PET-OMat-S (machine-learned potential) gives Mg2MnSe3 (space group Imm2) (at 1 GPa) a volume per atom of 25.9 A^3/atom.